Simulation summary

[transition-state theory on r2SCAN+rVV10] bare Ru(0001), reaction Al(iBu)3 → C12H26Al* + H* (by C-H scission; Al(iBu)3 = triisobutylaluminium) at a full inhibitor layer of butanethiol (bound by BuSH → C4H9S* + ½ H2; 5.7 per nm²), less one molecule per cell,, 1.57 nm² cell, gas at 10 Pa (remark: not checked against measurements; an unconfirmed saddle; assumes that the H is carried off; with estimated vibrations): log10 of the net rate per site in s⁻¹, ignoring competing reactions (150 °C) = -1.7, log10 of the net rate per site in s⁻¹, ignoring competing reactions (250 °C) = -1.9, log10 of the net rate per site in s⁻¹, ignoring competing reactions (350 °C) = -2.0
[transition-state theory on r2SCAN+rVV10] amorphous HfO2 with 6.7 OH per nm², reaction O-H* + Mo(NtBu)2(NMe2)2 → O-Mo(NtBu)(NHtBu)(NMe2)2* (Mo(NtBu)2(NMe2)2 = bis(tert-butylimido)bis(dimethylamido)molybdenum), 2.39 nm² cell, gas at 10 Pa (remark: this method missed its lab check on sticking probabilities; one patch of a glass that a learned potential made; the product can fall back, so it assumes a further step that takes 1 s; with estimated vibrations): log10 of the net rate per site in s⁻¹, ignoring competing reactions (150 °C) = 4.1, log10 of the net rate per site in s⁻¹, ignoring competing reactions (250 °C) = 0.6, log10 of the net rate per site in s⁻¹, ignoring competing reactions (350 °C) = -2.7, log10 of the net rate per site in s⁻¹, ignoring competing reactions (450 °C) = -5.1